DFT results

With r2SCAN+rVV10, we obtain for the reaction Ti-O + HCl → Ti-Cl + H-O of one molecule with one Ti-O bond in glassy TiO₂ (at one 2.02 Å bond picked as typical, with the attacked Ti bonded to 6 O, and the leaving O to 3 Ti at angles of 101° and 138° to the bond, in the product) (remark: a learned potential made the glass; other bonds change too; the molecule splits at another bond first; the attacked bond doesn't fully break) a Bader charge of the attacked Ti of 2.30 e, a Bader charge of the leaving O of -1.29 e, a Bader charge of the molecule's Cl of -0.64 e and a Bader charge of the transferred H of 0.64 e.